Calculations on an O vacancy near the interface of amorphous HfO2 on amorphous Al2O3 (5.0 Å into the amorphous Al2O3 from interface 1) with hybrid DFT (HSE06) (remark: one site in one model; a metastable level; the defect moves or rebonds away from this site; includes a wider rearrangement of the stack; an unsure charge correction; a lower structure may be missing; this method missed its lab check) yield a transition level above valence band of amorphous HfO2 (+2/+1) of 4.66 eV. Calculations on O-deficient site (V_O) with added N close to the a-HfO2/a-SiO2 interface (1.2 Å deep in a-HfO2, measured from interface 1) with HISS (remark: one site in one model; the passivant doesn't stay bonded at the defect; includes a wider rearrangement of the stack; an unsure charge correction; the same calculation in HSE06 missed its lab check) yield a transition level above valence band of amorphous HfO2 (+5/+2) of 2.08 eV.